compound	space group	case	functional	²⁷Al quadrupolar coupling constant [MHz]	N↑ − N↓ in the atom's Voronoi cell [electrons]
wurtzite AlN	#186	point defect Ni_Al, charge -2, spin 1/2, about Cs symmetry, nucleus: Al with 4 N at 1.83 to 1.91 Å, 3.1 Å from the atom with the most spin, mean of 2 alike	DD-PBE0 on HSE06 geometries	-5.49	0.003